Calculated properties

La₅Co₂Te in Fmmm, iodine incorporated on the tellurium sublattice (I_{Te}), 1 of 4 replaced
functional: hybrid DFT (HSE06)
substitution energy E_sub: 1.12 eV